| crystal | space group | system | method | remark | result | observed |
|---|---|---|---|---|---|---|
| Al3AsSb2 | P3m1 | -2% biaxial strain in the (10-10) plane | PET-OMAD-S (machine-learned potential) | - | min. optical phonon freq. at Γ (imag. as negative) 41.22 cm⁻¹ | - |
| Hg2STe | P3m1 | -1% uniaxial strain along [0001] | PBEsol | without LO-TO splitting | maximum zone-center phonon frequency (no LO-TO splitting) 242 cm⁻¹ | - |
| Sn3SiO8 | C2 | - | rigid-ion Morse (force field) | - | cell volume per atom 12 Å3/atom | - |
| SrHgPBr | Pmm2 | +2% uniaxial strain along [010] | PBE+D3(BJ) | without LO-TO splitting | maximum zone-center phonon frequency (no LO-TO splitting) 335 cm⁻¹ | - |
| fluorite-type titanium(II) hydride | - | +2.4% uniaxial strain along [111] | PET-MAD-S 1.6 (machine-learned potential) | - | total energy per atom referenced to zero strain 1.498 meV atom⁻¹; uniaxial stress (tension positive) 2.871 GPa | - |
| ScP2S4I | P4/mmm | at 3 GPa | PET-MAD-S 1.6 (machine-learned potential) | - | cell volume per atom 23 Å3/atom | - |
| Ti4WC5 | R-3m | - | PBEsol | - | density of electronic states g(E) within roughly 0.2 eV on either side of the Fermi level 0.252 states/eV per atom | - |
| SrCaTi2O6 | I-42m | - | PBE | - | cell volume per atom 12 Å3/atom | - |
| monoclinic potassium hexabromostannate(IV) | - | - | PBE | - | cell volume per atom 36 Å3/atom | - |
| stannite-type CZGeSe | - | - | HSE06 | - | calculated bandgap 0.5 eV | Cu2ZnGeSe4 (phase not stated): band gap 1.63 eV (direct) |
| HfTa2C3 | Immm | - | optB88-vdW | - | density of electronic states g(E) within roughly 0.2 eV on either side of the Fermi level 0.277 states/eV per atom | - |
| ScIn2AlO6 | R3 | - | PBEsol | - | Debye temperature from elastic constants 539.6 K | - |
| dicesium sodium yttrium hexachloride | Fm-3m | - | HSE06@PBE | - | calculated E_g (direct) 6.737 eV | - |
| ScBiO3 | Cc | - | PBE | doubtful: it includes the strain energy of another functional's geometry | enthalpy of formation -2.3 eV atom⁻¹ | - |
| Al2NiAg | R3m | - | vdW-DF-C09 | - | density of electronic states g(E) within roughly 0.2 eV on either side of the Fermi level 0.452 states/eV per atom; average Fermi velocity 5.593 10⁵ m/s | - |
| TiZr2O6 | Immm | - | rigid-ion Morse (force field) | - | cell volume per atom 11 Å3/atom | - |